Calculated properties

r2SCAN+rVV10 run on bixbyite-structure In2O3(111) surface hydroxylated with 3.4 bridge-bonded OH per nm², reaction O-H* + InEt2(hmds) → O-InEt2* + SiMe3(NHSiMe3) (first ligand exchange; hmds = bis(trimethylsilyl)amido), 1.78 nm² supercell finished: product-state bond length of the newly formed In–O bond = 2.10 Å
r2SCAN+rVV10 run on bare WO3(001) in the monoclinic phase, reaction InMe3 → InMe2* + Me* (dissociative adsorption), 1.08 nm² supercell finished: product-state bond length of the newly formed In–O bond = 2.44 Å, product-state bond length of the newly formed C–W bond = 2.21 Å